Simulation summary

| Crystal | Symmetry | Theory | Result |
|---|---|---|---|
| neodymium gadolinium gold oxide Nd2GdAuO6 | P-1 | r²SCAN | electron mass (at 4° from b) 1.0 m_e; electron mass (at 5° from a) 2.2 m_e; electron mass (at 6° from the normal to the ab plane) 9.7 m_e |
| strontium bismuth gallium oxide Sr2BiGaO6 | I4/m | r²SCAN | electron mass (in the ab plane) 0.37 m_e; electron mass (along c) 0.32 m_e |
| Ba3Y2O6 | I4/mmm | r²SCAN | electron mass (in the ab plane) 0.88 m_e |
| ordered Cs3OBr0.5Cl0.5 | R3 | r²SCAN+rVV10 | electron mass (in the ab plane) 0.40 m_e; electron mass (along c) 0.38 m_e |
| TlInCr2O8·2H2O | C2/m | r²SCAN | electron mass (along b) 5.3 m_e; electron mass (at 2° from a) 8.0 m_e; electron mass (at 2° from the normal to the ab plane) 11 m_e |
| neodymium nickel oxide Nd2NiO4 | P42/ncm | r²SCAN+U | electron mass (in the ab plane) 0.60 m_e; electron mass (along c) 0.82 m_e |
| calcium palladium oxide CaPdO3 | Imma | r²SCAN | electron mass (along c) 0.96 m_e; electron mass (along a) 1.6 m_e; electron mass (along b) 1.8 m_e |
| TiBr2Cl | Amm2 | r²SCAN+U+rVV10 | electron mass (along a) 4.0 m_e; electron mass (along b) 16 m_e; electron mass (along c) 28 m_e |
| rubidium rhodium oxide Rb2RhO4 | C2/m | r²SCAN | electron mass (along c) 13 m_e; electron mass (along b) 20 m_e |
| Cs2NbCl4F2 | C2/m | r²SCAN+rVV10 | electron mass (along b) 15 m_e; electron mass (along a) 17 m_e |
| ZnAt2 | P42/nmc | r²SCAN+rVV10 | electron mass (in the ab plane) 0.15 m_e; electron mass (along c) 0.18 m_e |
| cesium thallium cerium sulfide Cs3TlCe2S6 | C2/m | r²SCAN+rVV10 | electron mass (along b) 15 m_e |
| ordered Bi2Se1.5S1.5 | Pmc21 | r²SCAN+rVV10 | electron mass (along c) 0.42 m_e; electron mass (along a) 0.45 m_e; electron mass (along b) 1.3 m_e |
| MgTa2Ir3Sb3 | Cc | r²SCAN | electron mass (along b) 0.53 m_e; electron mass (at 18° from the normal to the ab plane) 0.60 m_e; electron mass (at 18° from a) 0.86 m_e |
| silver palladium fluoride Ag2PdF5 | C2/c | r²SCAN | electron mass (along b) 2.6 m_e |
| ordered Ba0.25Ca0.75Se | P4/mmm | r²SCAN+rVV10 | electron mass (in the ab plane) 0.31 m_e; electron mass (along c) 1.9 m_e |
| Tb(HSeO3)(SeO3)·2H2O | P212121 | r²SCAN+rVV10 | electron mass (along b) 4.8 m_e; electron mass (along a) 5.9 m_e; electron mass (along c) 6.4 m_e |
| C16H32In2N4 | P-1 | r²SCAN+rVV10 | electron mass (at 22° from a) 3.7 m_e; electron mass (at 19° from the normal to the ac plane) 4.7 m_e; electron mass (at 12° from the normal to the ab plane) 16 m_e |
| copper scandium gallium oxide Cu2ScGaO4 | P-3m1 | r²SCAN | electron mass (in the ab plane) 0.49 m_e; electron mass (along c) 0.59 m_e |
| La2Si2O7 | P1 | r²SCAN | electron mass (at 28° from the normal to the ab plane) 2.7 m_e; electron mass (at 2° from a) 13 m_e; electron mass (at 28° from b) 16 m_e |
| C4H4N4O2 | Pccn | r²SCAN+rVV10 | electron mass (along a) 2.7 m_e; electron mass (along b) 4.0 m_e |
| lead erbium sulfide PbEr2S4 | Pnma | r²SCAN | electron mass (along b) 1.3 m_e; electron mass (along c) 1.7 m_e; electron mass (along a) 2.3 m_e |
| SrHBr | P4/nmm | r²SCAN | electron mass (in the ab plane) 0.45 m_e; electron mass (along c) 0.88 m_e |
| rubidium thallium cadmium fluoride Rb2TlCd2F7 | I4/mmm | r²SCAN | electron mass (in the ab plane) 0.63 m_e; electron mass (along c) 0.61 m_e |
| sodium calcium iron chloride NaCaFe2Cl8 | P-1 | r²SCAN+U+rVV10 | electron mass (along c) 6.3 m_e; electron mass (at 16° from the normal to the ac plane) 34 m_e |
| C14H18CdO12S2 | P-1 | r²SCAN+rVV10 | electron mass (at 14° from b) 1.2 m_e; electron mass (at 16° from the normal to the ab plane) 5.2 m_e; electron mass (at 13° from the normal to the bc plane) 8.8 m_e |
| MnPO3F·2H2O | P-1 | r²SCAN+U+rVV10 | electron mass (at 26° from [1−1−1]) 0.50 m_e; electron mass (across that direction) 0.49 m_e |
| Sr3AsN | C2/m | r²SCAN+rVV10 | electron mass (at 24° from [10−1]) 0.10 m_e; electron mass (along b) 0.26 m_e; electron mass (at 11° from [101]) 0.51 m_e |
| KCuSeBr6 | C2 | r²SCAN+rVV10 | electron mass (along b) 1.6 m_e; electron mass (along [10−1]) 2.1 m_e; electron mass (at 4° from [101]) 5.5 m_e |
| C14H12Br2S3 | P21212 | r²SCAN+rVV10 | electron mass (along c) 3.1 m_e; electron mass (along a) 6.2 m_e; electron mass (along b) 13 m_e |
| sodium cobalt palladium oxide Na4CoPd3O8 | C2/m | r²SCAN+U | electron mass (at 18° from [101]) 0.50 m_e; electron mass (at 20° from [10−1]) 1.2 m_e; electron mass (along b) 2.5 m_e |
| Ca2MgAsP | Cmc21 | r²SCAN | electron mass (along a) 0.18 m_e; electron mass (along c) 1.1 m_e; electron mass (along b) 1.1 m_e |